Relaxed structures from a DFT study of Cu on Ge's site at the perfect screw dislocation in Ge (Fd-3m)

They can include metastable forms and reference structures, such as a clean host or a free molecule. Learned potentials proposed many of the starting structures, and made any amorphous part.

The defect in the dipole's cell (CuGe575, charge -1), relaxed in r2SCAN:
576
Lattice="21.2816 -19.7002 2.0054 20.7081 19.7002 -2.014 0 0 16.0607" pbc="T T T"
Ge 30.174 10.249 -0.997
Ge 27.838 9.481 -0.767
Ge 13.869 6.905 -0.665
Ge 13.872 9.363 -0.729
Ge 25.522 6.195 -0.558
Ge 16.19 10.206 -0.584
Ge 23.176 10.286 -0.562
Ge 25.487 13.59 -0.601
Ge 18.555 6.137 -0.489
Ge 20.87 6.982 -0.477
Ge 20.857 9.442 -0.52
Ge 16.184 12.666 -0.544
Ge 23.166 12.748 -0.509
Ge 18.499 13.507 -0.467
Ge 18.588 3.68 -0.345
Ge 18.47 15.966 -0.324
Ge 20.777 16.823 -0.305
Ge 14.191 -0.475 0.046
Ge 16.45 0.378 -0.037
Ge 40.791 0.398 0.02
Ge 20.711 19.279 -0.045
Ge 5.835 0.472 0.087
Ge 30.072 0.53 0.318
Ge 25.723 -3.66 0.368
Ge 14.118 -2.939 0.37
Ge 5.714 2.922 0.373
Ge 36.063 3.613 0.413
Ge 28.023 -2.809 0.502
Ge 33.749 2.741 0.543
Ge 8.047 3.674 0.626
Ge 11.828 -6.297 0.749
Ge 11.838 -3.876 0.668
Ge 8.047 6.154 0.726
Ge 30.45 -6.992 0.856
Ge 31.352 6.961 0.889
Ge 10.361 9.426 0.997
Ge 31.36 9.425 0.958
Ge 9.474 -6.989 1.088
Ge 10.361 6.958 1.084
Ge 32.783 -6.237 1.184
Ge 28.998 6.27 1.221
Ge 12.7 10.195 1.234
Ge 28.989 3.849 1.302
Ge 26.678 10.29 1.293
Ge 7.062 -2.775 1.443
Ge 12.753 2.8 1.4
Ge 15.052 6.108 1.394
Ge 17.362 9.402 1.442
Ge 24.35 9.472 1.427
Ge 26.674 12.758 1.353
Ge 15.009 13.486 1.45
Ge 32.603 -3.817 1.458
Ge 15.072 3.646 1.546
Ge 22.043 6.168 1.539
Ge 17.372 6.943 1.491
Ge 24.359 7.012 1.461
Ge 19.679 10.244 1.487
Ge 19.667 12.703 1.535
Ge 21.981 13.547 1.524
Ge 4.746 -3.641 1.569
Ge 26.708 2.918 1.588
Ge 34.975 -2.978 1.653
Ge 10.754 -0.567 1.672
Ge 19.763 2.856 1.699
Ge 22.07 3.707 1.677
Ge 21.944 16.005 1.672
Ge 34.922 -0.525 1.943
Ge 26.641 0.457 1.912
Ge 17.543 -0.455 2.032
Ge 24.384 -0.398 1.987
Ge 37.255 0.349 2.017
Ge 2.287 0.441 1.994
Ge 12.971 0.371 1.96
Ge 19.845 0.402 1.978
Ge 6.971 -0.34 2.117
Ge 20.03 -16.845 2.285
Ge 22.339 -15.985 2.302
Ge 22.247 -3.697 2.294
Ge 17.599 -2.912 2.273
Ge 24.555 -2.844 2.332
Ge 22.322 -13.524 2.434
Ge 19.96 -7.002 2.432
Ge 22.275 -6.155 2.438
Ge 15.29 -3.757 2.38
Ge 37.236 2.804 2.372
Ge 4.545 3.748 2.386
Ge 17.654 -12.771 2.48
Ge 24.639 -12.677 2.506
Ge 17.65 -10.308 2.528
Ge 24.645 -10.212 2.536
Ge 19.968 -9.462 2.48
Ge 15.303 -6.215 2.521
Ge 29.436 -3.517 2.507
Ge 15.333 -13.616 2.576
Ge 26.984 -6.887 2.593
Ge 10.625 -2.893 2.614
Ge 12.986 -9.501 2.74
Ge 26.964 -9.354 2.669
Ge 12.991 -7.049 2.743
Ge 32.543 3.627 2.682
Ge 29.313 -6.017 2.762
Ge 9.2 3.009 2.759
Ge 32.547 6.098 2.817
Ge 9.101 0.599 3.046
Ge 30.149 0.567 2.973
Ge 30.177 10.262 3.023
Ge 33.976 -7.054 3.226
Ge 8.299 -6.131 3.167
Ge 30.193 2.986 3.222
Ge 11.55 6.118 3.162
Ge 8.315 -3.655 3.286
Ge 11.552 3.646 3.31
Ge 27.849 7.014 3.293
Ge 13.865 9.4 3.292
Ge 27.846 9.476 3.278
Cu 31.601 -2.894 3.378
Ge 13.874 6.934 3.36
Ge 16.191 10.216 3.433
Ge 25.482 13.579 3.401
Ge 18.548 6.13 3.523
Ge 25.525 6.199 3.465
Ge 20.864 6.976 3.534
Ge 20.854 9.436 3.492
Ge 23.172 10.278 3.451
Ge 16.18 12.676 3.468
Ge 23.163 12.739 3.503
Ge 36.269 -3.753 3.611
Ge 3.54 -2.836 3.638
Ge 16.265 2.817 3.613
Ge 25.545 3.742 3.591
Ge 18.495 13.516 3.552
Ge 38.581 -2.913 3.702
Ge 23.241 2.891 3.706
Ge 18.578 3.67 3.666
Ge 18.462 15.977 3.695
Ge 20.769 16.826 3.716
Ge 27.989 -0.34 3.852
Ge 38.523 -0.455 3.956
Ge 3.376 -0.391 3.99
Ge 21.012 -0.422 4.016
Ge 16.31 0.37 3.984
Ge 23.296 0.436 3.985
Ge 40.827 0.4 4.001
Ge 20.688 19.281 3.998
Ge 13.99 -0.49 4.096
Ge 33.856 0.299 4.074
Ge 5.635 0.462 4.068
Ge 23.522 -16.804 4.279
Ge 18.845 -16.04 4.328
Ge 18.771 -3.733 4.297
Ge 21.079 -2.878 4.269
Ge 18.794 -6.191 4.434
Ge 25.806 -3.631 4.387
Ge 14.114 -2.939 4.385
Ge 28.16 -2.787 4.441
Ge 31.66 -0.736 4.448
Ge 5.713 2.927 4.389
Ge 36.041 3.62 4.443
Ge 18.828 -13.576 4.466
Ge 25.815 -13.492 4.515
Ge 21.147 -12.724 4.451
Ge 21.145 -10.261 4.489
Ge 23.466 -9.413 4.527
Ge 16.479 -7.032 4.516
Ge 23.468 -6.95 4.468
Ge 14.164 -12.793 4.632
Ge 16.481 -9.492 4.552
Ge 25.79 -6.096 4.557
Ge 11.78 -3.689 4.644
Ge 33.719 2.754 4.598
Ge 28.136 -12.666 4.685
Ge 14.166 -10.336 4.696
Ge 28.145 -10.202 4.692
Ge 11.783 -6.169 4.75
Ge 7.992 3.868 4.679
Ge 30.485 -6.914 4.837
Ge 8.005 6.291 4.753
Ge 30.471 -9.391 4.937
Ge 31.359 6.945 4.892
Ge 31.358 9.413 4.967
Ge 10.366 9.457 5.001
Ge 9.468 -6.97 5.114
Ge 10.358 6.99 5.084
Ge 32.829 -6.167 5.178
Ge 32.906 -3.704 5.191
Ge 29.044 6.143 5.251
Ge 12.691 10.248 5.258
Ge 26.66 10.314 5.305
Ge 7.071 -2.815 5.423
Ge 12.764 2.761 5.447
Ge 29.05 3.663 5.357
Ge 15.051 6.09 5.405
Ge 24.344 9.471 5.444
Ge 26.657 12.77 5.372
Ge 17.371 6.936 5.507
Ge 24.35 7.011 5.477
Ge 17.363 9.399 5.455
Ge 19.682 10.242 5.501
Ge 19.672 12.704 5.546
Ge 15.018 13.492 5.475
Ge 21.988 13.55 5.537
Ge 4.752 -3.661 5.57
Ge 26.716 2.916 5.603
Ge 15.081 3.623 5.565
Ge 22.036 6.171 5.552
Ge 35.171 -2.929 5.664
Ge 9.07 0.554 5.687
Ge 19.756 2.857 5.709
Ge 22.062 3.712 5.686
Ge 21.955 16.011 5.683
Ge 26.849 0.466 5.881
Ge 17.538 -0.459 5.995
Ge 35.186 -0.464 5.954
Ge 6.855 -0.385 5.981
Ge 24.528 -0.389 5.996
Ge 19.822 0.401 5.963
Ge 37.439 0.387 6.028
Ge 12.853 0.325 6.125
Ge 2.283 0.437 6.062
Ge 20.043 -16.845 6.291
Ge 22.35 -15.993 6.309
Ge 22.272 -3.687 6.304
Ge 17.591 -2.913 6.276
Ge 24.595 -2.838 6.34
Ge 22.33 -13.532 6.445
Ge 19.968 -6.995 6.45
Ge 15.286 -3.762 6.397
Ge 37.278 2.827 6.373
Ge 4.54 3.743 6.399
Ge 17.651 -12.765 6.499
Ge 24.646 -12.685 6.52
Ge 17.651 -10.302 6.545
Ge 24.643 -10.225 6.549
Ge 19.971 -9.456 6.498
Ge 15.303 -6.22 6.527
Ge 22.287 -6.147 6.453
Ge 15.33 -13.612 6.603
Ge 26.97 -6.934 6.606
Ge 29.32 -3.632 6.625
Ge 9.201 2.88 6.624
Ge 12.98 -9.5 6.722
Ge 26.969 -9.402 6.678
Ge 12.981 -7.039 6.706
Ge 32.503 3.627 6.729
Ge 29.295 -6.104 6.789
Ge 10.624 -3.02 6.777
Ge 32.524 6.104 6.84
Ge 31.719 -0.573 7.023
Ge 30.174 10.249 7.032
Ge 10.723 -0.61 7.06
Ge 8.278 -6.127 7.192
Ge 31.68 -2.999 7.189
Ge 11.528 6.12 7.163
Ge 33.967 -6.981 7.258
Ge 8.273 -3.657 7.334
Ge 11.511 3.644 7.288
Ge 27.837 7.027 7.257
Ge 13.867 9.378 7.286
Ge 27.839 9.478 7.262
Ge 30.193 2.872 7.4
Ge 13.865 6.915 7.358
Ge 16.189 10.207 7.447
Ge 25.486 13.59 7.43
Ge 18.555 6.137 7.54
Ge 25.524 6.192 7.471
Ge 20.857 9.443 7.511
Ge 23.175 10.287 7.468
Ge 16.186 12.667 7.485
Ge 23.165 12.748 7.522
Ge 3.561 -2.841 7.644
Ge 16.283 2.822 7.638
Ge 25.541 3.734 7.607
Ge 20.87 6.982 7.553
Ge 18.501 13.51 7.565
Ge 36.313 -3.756 7.652
Ge 38.603 -2.906 7.749
Ge 23.233 2.89 7.71
Ge 18.589 3.679 7.684
Ge 18.486 15.968 7.719
Ge 20.787 16.823 7.735
Ge 33.862 0.326 7.924
Ge 23.288 0.432 7.946
Ge 38.529 -0.452 8.021
Ge 3.515 -0.392 8.013
Ge 20.986 -0.423 8.001
Ge 27.858 -0.384 8.027
Ge 16.449 0.376 7.991
Ge 40.81 0.407 8.046
Ge 20.714 19.279 7.987
Ge 14.19 -0.476 8.075
Ge 5.834 0.472 8.117
Ge 23.513 -16.804 8.304
Ge 18.872 -16.016 8.335
Ge 18.766 -3.727 8.303
Ge 21.076 -2.878 8.272
Ge 18.787 -6.187 8.446
Ge 25.772 -3.658 8.416
Ge 14.115 -2.94 8.399
Ge 30.064 0.559 8.38
Ge 5.713 2.922 8.402
Ge 36.073 3.628 8.443
Ge 18.844 -13.561 8.476
Ge 25.813 -13.498 8.54
Ge 21.157 -12.717 8.461
Ge 21.15 -10.259 8.502
Ge 23.468 -9.415 8.54
Ge 16.47 -7.032 8.531
Ge 23.463 -6.956 8.486
Ge 28.097 -2.816 8.541
Ge 16.475 -9.492 8.568
Ge 25.784 -6.119 8.572
Ge 33.761 2.76 8.577
Ge 14.147 -12.781 8.651
Ge 14.148 -10.311 8.709
Ge 28.132 -10.203 8.742
Ge 11.836 -3.876 8.696
Ge 8.046 3.673 8.655
Ge 28.126 -12.658 8.753
Ge 11.827 -6.297 8.778
Ge 8.047 6.153 8.754
Ge 30.469 -6.956 8.875
Ge 31.351 6.967 8.918
Ge 30.468 -9.425 8.964
Ge 10.36 9.425 9.025
Ge 31.36 9.429 8.987
Ge 9.473 -6.989 9.117
Ge 10.361 6.957 9.111
Ge 32.785 -6.157 9.242
Ge 28.985 3.861 9.34
Ge 28.996 6.279 9.256
Ge 12.698 10.193 9.255
Ge 26.678 10.289 9.322
Ge 32.779 -3.682 9.352
Ge 12.752 2.8 9.427
Ge 15.05 6.106 9.415
Ge 26.675 12.758 9.383
Ge 7.059 -2.776 9.474
Ge 17.371 6.941 9.52
Ge 24.359 7.011 9.489
Ge 17.361 9.401 9.472
Ge 24.351 9.471 9.457
Ge 19.678 10.244 9.518
Ge 15.011 13.482 9.482
Ge 4.742 -3.642 9.601
Ge 35.109 -2.938 9.647
Ge 26.707 2.919 9.621
Ge 15.071 3.644 9.571
Ge 22.043 6.167 9.568
Ge 19.666 12.703 9.567
Ge 21.98 13.547 9.557
Ge 10.752 -0.568 9.702
Ge 19.763 2.856 9.727
Ge 22.07 3.706 9.704
Ge 21.943 16.004 9.713
Ge 34.99 -0.487 9.946
Ge 26.633 0.454 9.939
Ge 24.376 -0.397 10.018
Ge 2.288 0.439 10.026
Ge 12.97 0.37 9.989
Ge 19.844 0.401 10.004
Ge 37.305 0.373 10.04
Ge 17.543 -0.455 10.06
Ge 6.968 -0.341 10.148
Ge 20.039 -16.838 10.311
Ge 22.345 -15.983 10.33
Ge 22.245 -3.698 10.317
Ge 17.598 -2.913 10.297
Ge 15.29 -3.757 10.407
Ge 24.552 -2.844 10.353
Ge 37.255 2.823 10.398
Ge 4.543 3.741 10.417
Ge 22.323 -13.524 10.462
Ge 17.659 -12.764 10.51
Ge 24.638 -12.682 10.536
Ge 19.97 -9.46 10.509
Ge 19.961 -7 10.461
Ge 15.303 -6.214 10.55
Ge 22.275 -6.156 10.466
Ge 15.339 -13.606 10.607
Ge 17.652 -10.303 10.558
Ge 24.639 -10.221 10.566
Ge 26.961 -6.916 10.633
Ge 10.625 -2.893 10.643
Ge 26.955 -9.375 10.703
Ge 29.315 -3.645 10.694
Ge 32.546 3.639 10.71
Ge 12.987 -9.5 10.768
Ge 12.991 -7.048 10.771
Ge 29.3 -6.12 10.822
Ge 9.198 3.006 10.789
Ge 32.544 6.108 10.846
Ge 30.087 0.598 11
Ge 9.1 0.596 11.077
Ge 30.176 10.264 11.054
Ge 33.981 -7.054 11.248
Ge 8.3 -6.131 11.197
Ge 11.548 6.112 11.19
Ge 8.315 -3.656 11.316
Ge 30.193 3.008 11.266
Ge 11.551 3.642 11.338
Ge 27.845 7.021 11.327
Ge 13.867 9.384 11.313
Ge 27.845 9.48 11.31
Ge 31.622 -2.894 11.39
Ge 13.875 6.922 11.382
Ge 25.483 13.577 11.432
Ge 25.523 6.201 11.495
Ge 20.854 9.434 11.522
Ge 16.188 10.212 11.464
Ge 23.173 10.277 11.48
Ge 16.178 12.672 11.502
Ge 23.164 12.737 11.533
Ge 36.274 -3.761 11.649
Ge 16.263 2.818 11.641
Ge 25.54 3.744 11.621
Ge 18.547 6.129 11.552
Ge 20.863 6.975 11.563
Ge 18.491 13.515 11.584
Ge 38.581 -2.914 11.746
Ge 3.539 -2.838 11.675
Ge 23.236 2.893 11.736
Ge 18.577 3.668 11.695
Ge 18.442 15.974 11.744
Ge 20.755 16.824 11.758
Ge 27.955 -0.341 11.901
Ge 38.532 -0.456 11.99
Ge 3.373 -0.393 12.024
Ge 21.004 -0.421 12.044
Ge 16.31 0.37 12.012
Ge 23.287 0.439 12.014
Ge 40.832 0.4 12.035
Ge 20.682 19.278 12.037
Ge 13.991 -0.49 12.124
Ge 33.955 0.362 12.077
Ge 5.632 0.458 12.101
Ge 23.52 -16.807 12.31
Ge 18.764 -3.733 12.322
Ge 21.068 -2.878 12.29
Ge 18.86 -16.028 12.356
Ge 25.742 -3.64 12.43
Ge 14.115 -2.939 12.413
Ge 31.739 -0.581 12.367
Ge 5.709 2.921 12.421
Ge 18.834 -13.568 12.495
Ge 25.808 -13.502 12.547
Ge 21.15 -12.721 12.481
Ge 21.144 -10.26 12.52
Ge 16.478 -7.031 12.545
Ge 23.456 -6.954 12.501
Ge 18.793 -6.191 12.463
Ge 28.058 -2.781 12.541
Ge 36.064 3.64 12.471
Ge 16.482 -9.491 12.582
Ge 23.462 -9.417 12.558
Ge 25.775 -6.108 12.593
Ge 33.745 2.794 12.621
Ge 14.166 -12.789 12.663
Ge 28.129 -12.686 12.718
Ge 14.166 -10.333 12.727
Ge 28.13 -10.228 12.728
Ge 11.782 -3.689 12.673
Ge 7.989 3.858 12.711
Ge 11.783 -6.169 12.78
Ge 7.999 6.278 12.787
Ge 30.462 -6.984 12.904
Ge 31.357 6.948 12.924
Ge 30.458 -9.445 12.981
Ge 10.362 9.424 13.044
Ge 31.358 9.415 12.998
Ge 9.468 -6.969 13.144
Ge 10.355 6.966 13.12
Ge 32.82 -6.304 13.24
Ge 32.813 -3.886 13.349
Ge 29.04 6.151 13.286
Ge 12.697 10.188 13.294
Ge 26.659 10.316 13.336
Ge 29.045 3.673 13.396
Ge 15.05 6.089 13.436
Ge 26.658 12.771 13.403
Ge 7.075 -2.817 13.455
Ge 12.763 2.76 13.477
Ge 17.371 6.934 13.536
Ge 24.348 7.012 13.507
Ge 17.363 9.397 13.486
Ge 24.344 9.472 13.474
Ge 19.682 10.241 13.53
Ge 15.006 13.479 13.507
Ge 4.756 -3.662 13.602
Ge 26.709 2.925 13.635
Ge 15.081 3.622 13.595
Ge 22.034 6.171 13.582
Ge 19.672 12.702 13.576
Ge 21.989 13.549 13.566
Ge 35.09 -2.949 13.659
Ge 9.071 0.551 13.719
Ge 19.753 2.858 13.739
Ge 22.059 3.713 13.717
Ge 21.957 16.01 13.714
Ge 26.825 0.479 13.925
Ge 17.536 -0.457 14.026
Ge 35.169 -0.485 13.992
Ge 6.855 -0.388 14.013
Ge 24.508 -0.386 14.027
Ge 19.819 0.402 13.995
Ge 2.277 0.433 14.097
Ge 37.429 0.368 14.06
Ge 12.854 0.325 14.155
Ge 20.044 -16.846 14.323
Ge 22.349 -15.996 14.341
Ge 22.238 -3.689 14.333
Ge 17.591 -2.912 14.307
Ge 15.286 -3.762 14.428
Ge 24.542 -2.835 14.373
Ge 37.271 2.814 14.405
Ge 4.535 3.737 14.431
Ge 22.327 -13.536 14.476
Ge 17.658 -12.758 14.529
Ge 19.971 -9.455 14.529
Ge 19.963 -6.996 14.481
Ge 22.278 -6.148 14.484
Ge 15.339 -13.599 14.634
Ge 24.641 -12.692 14.551
Ge 17.653 -10.298 14.576
Ge 24.634 -10.233 14.58
Ge 26.952 -6.95 14.64
Ge 15.303 -6.22 14.558
Ge 26.958 -9.417 14.712
Ge 12.981 -7.038 14.737
Ge 29.259 -3.654 14.673
Ge 9.201 2.876 14.657
Ge 12.98 -9.499 14.754
Ge 29.273 -6.13 14.836
Ge 10.628 -3.022 14.808
Ge 32.506 3.628 14.757
Ge 32.524 6.104 14.87
Ge 31.713 -0.661 15.016
Ge 10.725 -0.612 15.091
Ge 8.279 -6.128 15.223
Ge 11.529 6.112 15.201
Ge 33.982 -7.067 15.296
Ge 31.611 -3.081 15.304
Ge 11.512 3.638 15.323
Ge 27.835 7.031 15.291
Ge 8.277 -3.658 15.366
Ge 30.197 2.855 15.421
Ge 25.537 3.739 15.641
Ge 36.209 -3.767 15.69
Ge 3.563 -2.841 15.674
Ge 16.283 2.825 15.67
Ge 23.229 2.892 15.742
Ge 38.533 -2.918 15.786
Ge 3.517 -0.392 16.044
Ge 20.982 -0.422 16.034
Ge 27.845 -0.382 16.047
Ge 33.832 0.296 15.951
Ge 23.282 0.435 15.983
Ge 38.502 -0.464 16.065
Ge 23.509 -16.809 16.338
Ge 18.761 -3.726 16.339
Ge 21.067 -2.876 16.31
Ge 18.867 -16.026 16.367
Ge 18.84 -13.568 16.508
Ge 21.154 -12.722 16.492
Ge 21.146 -10.263 16.534
Ge 23.454 -6.96 16.516
Ge 18.785 -6.187 16.478
Ge 25.806 -13.505 16.572
Ge 16.475 -9.492 16.6
Ge 23.463 -9.419 16.572
Ge 16.469 -7.032 16.563
Ge 25.772 -6.119 16.602
Ge 14.147 -12.781 16.683
Ge 14.147 -10.311 16.74
Ge 28.118 -12.67 16.785
Ge 28.121 -10.219 16.774
Ge 30.453 -9.45 16.997
